Q: What does HISS give for monoclinic K<sub>2</sub>CN<sub>2</sub>(100) surface (C2/m, monoclinic) (8.1 Å thick) (remark: doubtful: it includes the strain energy of another functional's geometry)?
A: The surface energy per unit area is 0.5 J m-2.

Task: estimate the hybrid DFT (HSE06) result for orthorhombic La<sub>3</sub>B<sub>4</sub>(100) surface (Immm, orthorhombic) (4.8 Å thick) (remark: doubtful: it includes the strain energy of another functional's geometry).
Answer: surface energy per unit area 1.4 J m-2

Q: What does DFT (r2SCAN) give for the (010) surface of C54 TiGe2 (Fddd) (6.4 Å film)?
A: The surface energy per unit area is 1.2 J m-2.

Q: What does BLYP give for tetragonal Ti<sub>4</sub>IrAu(110) surface (P4/mmm, tetragonal) (4.3 Å thick) (remark: doubtful: it includes the strain energy of another functional's geometry)?
A: The surface energy per unit area is 1.4 J m-2.

Q: What does DFT (r2SCAN) give for hexagonal TiPdGe(11-20) surface (P-6m2, hexagonal) (6.4 Å thick)?
A: The surface energy per unit area is 1.8 J m-2.

Q: What does hybrid DFT (HSE06) give for tetragonal TiTa<sub>2</sub>Ge<sub>2</sub>(100) surface (P4/mbm, tetragonal) (6.7 Å thick) (remark: doubtful: it includes the strain energy of another functional's geometry)?
A: The surface energy per unit area is 2.7 J m-2.

Task: estimate the PET-OMAD-S (machine-learned potential) result for brookite TiO<sub>2</sub>(010) surface (Pbca, orthorhombic) (13.8 Å thick).
Answer: surface energy per unit area 1.0 J m-2
As measured, TiO2 (brookite, Pbca) has a mean surface energy of 1 J/m² (calorimetry).

Task: estimate the DFT (r2SCAN) result for the (010) surface of CuVO3 (Cm) (7.8 Å film) (remark: doubtful: it includes the strain energy of another functional's geometry).
Answer: surface energy per unit area 0.9 J m-2

Task: estimate the r2SCAN+D3(BJ) result for tetragonal Hf<sub>4</sub>CuZn<sub>3</sub>(110) surface (P4/mmm, tetragonal) (9.1 Å thick).
Answer: surface energy per unit area 2.2 J m-2

Q: What does MACE-MPA-0 (machine-learned potential) give for tetragonal V<sub>4</sub>MoPt<sub>5</sub>(110) surface (P4/mmm, tetragonal) (3.8 Å thick)?
A: The surface energy per unit area is 2.3 J m-2.

Task: estimate the EAM (force field) result for monoclinic PdAuAg<sub>4</sub>(010) surface (C2/m, monoclinic) (8.1 Å thick).
Answer: surface energy per unit area 1.1 J m-2

Task: estimate the HISS result for the (110) surface of Ca3ZrPd4 (P4/mmm) (4.8 Å film) (remark: doubtful: it includes the strain energy of another functional's geometry).
Answer: surface energy per unit area 0.8 J m-2

Task: estimate the PET-OMat-S (machine-learned potential) result for tetragonal V<sub>7</sub>Cr(100) surface (I4/mmm, tetragonal) (8.3 Å thick).
Answer: surface energy per unit area 2.5 J m-2

Q: What does DFT (r2SCAN) give for cubic RhAsTe(001) surface (P2<sub>1</sub>3, cubic) (6.2 Å thick)?
A: The surface energy per unit area is 0.8 J m-2.

Q: What does DFT (LDA) give for orthorhombic Ta<sub>2</sub>Al<sub>3</sub>(100) surface (Fdd2, orthorhombic) (6.8 Å thick) (remark: doubtful: it includes the strain energy of another functional's geometry)?
A: The surface energy per unit area is 1.9 J m-2.

Task: estimate the DFT (r2SCAN) result for cubic TiVMoPt(110) surface (F-43m, cubic) (4.3 Å thick).
Answer: surface energy per unit area 2.3 J m-2

Q: What does DFT (PBEsol) give for monoclinic CdSbO<sub>2</sub>Cl(110) surface (P2<sub>1</sub>/m, monoclinic) (9.9 Å thick)?
A: The surface energy per unit area is 0.4 J m-2.

Q: What does DFT (r2SCAN) give for orthorhombic Pd<sub>6</sub>CuZn<sub>2</sub>(100) surface (Fmmm, orthorhombic) (8.0 Å thick)?
A: The surface energy per unit area is 1.6 J m-2.

Q: What does HSE12 give for trigonal Ag<sub>4</sub>CuIn(11-20) surface (P3m1, trigonal) (5.9 Å thick) (remark: doubtful: it includes the strain energy of another functional's geometry)?
A: The surface energy per unit area is 0.8 J m-2.

Q: What does vdW-DF-C09 give for the (010) surface of Cs2CaClI3 (Immm) (6.0 Å film) (remark: doubtful: it includes the strain energy of another functional's geometry)?
A: The surface energy per unit area is 0.2 J m-2.

Q: What does SCAN+rVV10 give for rhombohedral Ba<sub>2</sub>AuO<sub>2</sub>Br(11-20) surface (R-3m, rhombohedral) (8.6 Å thick) (remark: doubtful: it includes the strain energy of another functional's geometry)?
A: The surface energy per unit area is 0.6 J m-2.

Q: What does MEAM (force field) give for the (001) surface of Mn6FeCo5 (Immm) (17.8 Å film)?
A: The surface energy per unit area is 1.7 J m-2.

Task: estimate the DFT (LDA) result for orthorhombic AgZn<sub>4</sub>(001) surface (Immm, orthorhombic) (13.6 Å thick) (remark: doubtful: it includes the strain energy of another functional's geometry).
Answer: surface energy per unit area 1.5 J m-2

Task: estimate the DFT (PBEsol) result for the (11-20) surface of CdZn2S2Te (P3m1) (6.1 Å film).
Answer: surface energy per unit area 0.4 J m-2